BaSrZrTiO6 (F-43m)
functional: SCAN
remark: doubtful: it includes the strain energy of another functional's geometry
enthalpy of mixing ΔH_mix from the Fm3̄m end members Ba₂ZrTiO₆ and Sr₂ZrTiO₆: 5.701 meV per atom